Calculated properties

Stillinger-Weber (force field) predicts that ordered Cd0.25Hg0.75S0.25Te0.75 (space group #38) (biaxial ε∥ = +0.8%, (001) plane) has a lowest optical phonon at the zone centre (negative if imaginary) of 42.24 cm⁻¹. MACE-MPA-0 (machine-learned potential) predicts that MgCuAl4 (space group #12) has a lowest optical phonon at the zone centre (negative if imaginary) of 48.53 cm⁻¹. r²SCAN gives Al2Se3 (dialuminum triselenide) (space group #148) a lowest optical phonon at the zone centre (negative if imaginary) of 108.7 cm⁻¹, a mean lattice thermal conductivity at 300 K of 3.632 W/(m K), a lattice thermal conductivity across the c axis at 300 K of 3.942 W/(m K), a lattice thermal conductivity along the c axis at 300 K of 3.013 W/(m K) and a mean lattice thermal conductivity at 300 K with a single isotope of each element of 3.662 W/(m K). PBEsol predicts that L10 AuCu (under uniaxial strain of +1% in the [110] direction) has a lowest optical phonon at the zone centre (negative if imaginary) of 145.7 cm⁻¹. PET-OMat-S+D3(BJ) (machine-learned potential) predicts that CuF3 (copper trifluoride) (space group #12) has a lowest optical phonon at the zone centre (negative if imaginary) of 150.3 cm⁻¹. HISS gives Cu2ZnBr4 (space group #111) (pressure: 3 GPa) a lowest optical phonon at the zone centre (negative if imaginary) of 46.37 cm⁻¹. HSE06 predicts that SrBe2P2 (space group #139) has a lowest optical phonon at the zone centre (negative if imaginary) of 113.5 cm⁻¹. HSE06 predicts that BaCu4As2 (space group #65) has a lowest optical phonon at the zone centre (negative if imaginary) of -32.33 cm⁻¹. MACE-MPA-0 (machine-learned potential) gives ordered In0.25Ga0.5Al0.25P (space group #111) a lowest optical phonon at the zone centre (negative if imaginary) of 77.31 cm⁻¹. PET-OMAD-S (machine-learned potential) predicts that PbCdSSe (space group #156) has a lowest optical phonon at the zone centre (negative if imaginary) of 41.85 cm⁻¹. MACE-MPA-0 (machine-learned potential) predicts that ordered Sr2Cd0.5Hg0.5PAs (space group #6) has a lowest optical phonon at the zone centre (negative if imaginary) of 29.95 cm⁻¹. PBEsol predicts that In2B2O4SeS (space group #8) has a lowest optical phonon at the zone centre (negative if imaginary) of 39.77 cm⁻¹, a mean electronic relative permittivity of 4.913 and a long-wavelength refractive index (mean over directions) of 2.217. PBEsol gives LiAgPb2Br6 (space group R3) (on the lattice of LiAgPb2Cl6) a lowest optical phonon at the zone centre (negative if imaginary) of 36.50 cm⁻¹, a mean electronic relative permittivity of 5.726, a long-wavelength refractive index (mean over directions) of 2.393 and a birefringence (extraordinary less ordinary index) of -0.103. PET-OMat-S+D3(BJ) (machine-learned potential) gives Zn2SCl2 (space group #164) a lowest optical phonon at the zone centre (negative if imaginary) of 42.03 cm⁻¹. PET-MAD-S 1.6 (machine-learned potential) predicts that RbLi2F3 (space group #71) has a lowest optical phonon at the zone centre (negative if imaginary) of 114.4 cm⁻¹. PBEsol predicts that Ba3Ca3Bi2SbH3 (space group R32) (at 2 GPa) has a lowest optical phonon at the zone centre (negative if imaginary) of 42.16 cm⁻¹.